Calculated properties

Q: What does ωB97X-D3(BJ) give for the reactant complex of the gas-phase oxidative addition TaHCp2 + Si2H6 → TaH(SiH3)2Cp2 (S = 1)?
A: The entropy at 298 K and 1 bar relative to the separated reactants is -144.4 J/(mol K), the total Hirshfeld charge on the first reactant's atoms is 0.07 e and the net spin population on the first reactant's atoms is 1.92.

Task: estimate the ωB97X-D3(BJ) result for the entrance-channel complex of the gas-phase Hf(CH3O)4 + Zn(C2H5)2 → Hf(C2H5)(CH3O)3 + Zn(C2H5)(CH3O) exchange reaction (S = 0).
Answer: entropy at 298 K and 1 bar relative to the separated reactants -185.2 J/(mol K) and total Hirshfeld charge on the first reactant's atoms 0.08 e

Q: What does ωB97X-D3(BJ) give for the entrance-channel complex of the gas-phase WH3F3 + AlH3 → WH4F2 + AlH2F exchange reaction (S = 0)?
A: The entropy at 298 K and 1 bar relative to the separated reactants is -152.7 J/(mol K), the W-Al distance (additional bond between the two reactants) is 2.79 Å, the W-Al Mayer bond order (additional bond between the two reactants) is 0.36, the H-Al distance (additional bond between the two reactants) is 1.82 Å, the H-Al Mayer bond order (additional bond between the two reactants) is 0.32 and the total Hirshfeld charge on the first reactant's atoms is -0.02 e.

Task: estimate the ωB97X-D3(BJ) result for the reactant complex of the gas-phase silylation MoCl4 + Si2Cl6 → Mo(SiCl3)Cl3 + SiCl4 (triplet).
Answer: entropy at 298 K and 1 bar relative to the separated reactants -159.2 J/(mol K), Mo-Cl distance (additional bond between the two reactants) 2.80 Å, Mo-Cl Mayer bond order (additional bond between the two reactants) 0.28, total Hirshfeld charge on the first reactant's atoms -0.13 e and net spin population on the first reactant's atoms 1.98

Task: estimate the ωB97X-D3(BJ) result for the pre-reactive complex of the abstraction Ta(CH3O)5 + Cl → Ta(CH3O)4(HCHO) + HCl in the gas phase (spin-1/2 state).
Answer: entropy at 298 K and 1 bar relative to the separated reactants -122.2 J/(mol K), Ta-Cl distance (additional bond between the two reactants) 2.44 Å, Ta-Cl Mayer bond order (additional bond between the two reactants) 0.86, total Hirshfeld charge on the first reactant's atoms 0.27 e and net spin population on the first reactant's atoms 0.96

Task: estimate the ωB97X-D3(BJ) result for an intermediate of the gas-phase ligand exchange Sc(Me-amd)Cp2 + SiH3N(CH3)2 → Sc(N(CH3)2)Cp2 + SiH3N(C(CH3)(NCH3))(CH3) (singlet, with both the old and the new bonds; Me-amd: N,N'-dimethylacetamidinate).
Answer: entropy at 298 K and 1 bar relative to the separated reactants -264.1 J/(mol K) and total Hirshfeld charge on the first reactant's atoms 0.09 e

Task: estimate the ωB97X-D3(BJ) result for the reactant complex of the gas-phase protolysis MoO2(acac)2 + (CH3)3CNH2 → MoO2((CH3)3CNH)(acac) + Hacac (singlet; Hacac: acetylacetone (enol), acac: acetylacetonate).
Answer: entropy at 298 K and 1 bar relative to the separated reactants -186.3 J/(mol K) and total Hirshfeld charge on the first reactant's atoms -0.11 e

Task: estimate the ωB97X-D3(BJ) result for an intermediate formed when ReF6 undergoes gas-phase ligand exchange with Al(CH3)2Cl to yield ReClF5 and Al(CH3)2F (doublet, with both the old and the new bonds).
Answer: entropy at 298 K and 1 bar relative to the separated reactants -177.6 J/(mol K), total Hirshfeld charge on the first reactant's atoms -0.10 e and net spin population on the first reactant's atoms 0.99

Task: estimate the ωB97X-D3(BJ) result for the reactant complex of the gas-phase ligand exchange BHCl2 + BH3 → BH2Cl + BH2Cl (S = 0).
Answer: entropy at 298 K and 1 bar relative to the separated reactants -156.3 J/(mol K), B-B distance (additional bond between the two reactants) 1.76 Å, B-B Mayer bond order (additional bond between the two reactants) 0.38, H-B distance (additional bond between the two reactants) 1.30 Å, H-B Mayer bond order (additional bond between the two reactants) 0.49 and total Hirshfeld charge on the first reactant's atoms 0.01 e

Task: estimate the ωB97X-D3(BJ) result for the reactant complex of the gas-phase ligand exchange Rh(EtCp)(CO)2 + Al(CH3)3 → Rh(CH3)(CO)2 + Al(EtCp)(CH3)2 (singlet).
Answer: entropy at 298 K and 1 bar relative to the separated reactants -196.6 J/(mol K), Rh-Al distance (additional bond between the two reactants) 2.73 Å, Rh-Al Mayer bond order (additional bond between the two reactants) 0.15 and total Hirshfeld charge on the first reactant's atoms 0.36 e

Task: estimate the ωB97X-D3(BJ) (ωB97X-V for some structures) result for the reactant complex of the gas-phase ligand exchange MoO2(acac)2 + AlCl3 → MoO2(acac)Cl + Al(acac)Cl2 (singlet; acac: acetylacetonate).
Answer: entropy at 298 K and 1 bar relative to the separated reactants -185.8 J/(mol K)

Q: What does ωB97X-D3(BJ) give for the reactant complex of the gas-phase ligand exchange Cu(P(CH3)3)(acac) + BH3 → CuH(P(CH3)3) + BH2OC(CH3)(CHC(CH3)(O)) (singlet; acac: acetylacetonate)?
A: The entropy at 298 K and 1 bar relative to the separated reactants is -161.8 J/(mol K) and the total Hirshfeld charge on the first reactant's atoms is 0.40 e.

Task: estimate the ωB97X-D3(BJ) result for the reactant complex of the gas-phase protolysis Ti(CH3)Cl3 + CH3CH(CH3)OH → Ti(CH3CH(CH3)O)Cl3 + CH4 (singlet).
Answer: entropy at 298 K and 1 bar relative to the separated reactants -168.7 J/(mol K) and total Hirshfeld charge on the first reactant's atoms -0.24 e

Q: What does ωB97X-D3(BJ) give for the pre-reactive complex of the abstraction RhH(CO)4 + Cl → Rh(CO)4 + HCl in the gas phase (spin-1/2 state)?
A: The entropy at 298 K and 1 bar relative to the separated reactants is -80.4 J/(mol K), the Rh-Cl distance (additional bond between the two reactants) is 2.39 Å, the Rh-Cl Mayer bond order (additional bond between the two reactants) is 0.78, the total Hirshfeld charge on the first reactant's atoms is 0.39 e and the net spin population on the first reactant's atoms is 0.96.

Q: What does ωB97X-D3(BJ) give for the reactant complex of the gas-phase reaction CoCp(CO)2 + Si(OCH3)(OSiH3)3 → Co(CH3O)(CO)2 + Si(OSiH3)3(cyclo[CHCHCHCHCH]) (singlet; second reactant: a molecular model of a methoxy group; surface modeled: silica)?
A: The entropy at 298 K and 1 bar relative to the separated reactants is -209.7 J/(mol K) and the total Hirshfeld charge on the first reactant's atoms is 0.03 e.

Task: estimate the ωB97X-D3(BJ) result for the reactant complex of the gas-phase protolysis Sc(acac)3 + HI → Sc(acac)2I + Hacac (singlet; Hacac: acetylacetone (enol), acac: acetylacetonate).
Answer: entropy at 298 K and 1 bar relative to the separated reactants -159.9 J/(mol K) and total Hirshfeld charge on the first reactant's atoms 0.37 e